Q: What does r²SCAN (VASP) give for B on Si's site at the single Shockley stacking fault (3,1) on (0001) in SiC [P63mc] (4H polytype, Zhdanov numbers counted towards the Si face, charge -1, relative to its hexagonal site in the bulk on the polar fault's lower-energy side) (remark: not checked against measurements; uncertain by about 0.005 eV from the potential step across the fault)?
A: The segregation energy E_seg (negative if favorable) in locally cubic stacking, 0.9 Å from the fault center on the anion-face side is -0.014 eV, the E_seg (hexagonal stacking, 1.6 Å from the fault midplane toward the cation face) is -0.053 eV, the segregation energy E_seg (negative if favorable) in locally cubic stacking, 3.5 Å from the fault center on the anion-face side is 0.045 eV, the E_seg (hexagonal stacking, 4.1 Å from the fault midplane toward the cation face) is 0.002 eV and the segregation energy E_seg (negative if favorable) in locally cubic stacking, 13.5 Å from the fault center on the anion-face side is 0.048 eV.